First-principles data

Formula & System & Theory & Remark & Theoretical band gap (counting any defect levels) [eV] \\
\hline
Si:Hf$_{0.5}$Zr$_{0.5}$O$_2$, tetragonal P42/nmc, 6.25% cation-site substitution with 3.12% O-site vacancies that are not charge-compensated & stress-free, one quasi-random Hf15Zr15Si2O62 cell & HSE06 & not checked against measurements; the tetragonal cell is distorted, and is tetragonal only on average & 1.8 \\